Calculated properties

V2Co3 (I4/mmm) | r²SCAN+rVV10 | density of states N(E) averaged over approximately EF ± 0.2 eV 0.811 states/eV per atom | spin polarisation near the Fermi level -10.12 % | largest on-site spin moment 1.642 μ_B
HfNTa2 (P4/nmm), at 6 GPa | r²SCAN+D3(BJ) | density of states N(E) averaged over approximately EF ± 0.2 eV 0.609 states/eV per atom